AlEt3 adsorbed on Si(111), with one CH3 on each top Si atom, molecularly adsorbed at 0.87 per nm²
functional: r²SCAN+rVV10
shortest nonbonded distance from adsorbate Al to surface C: 3.12 Å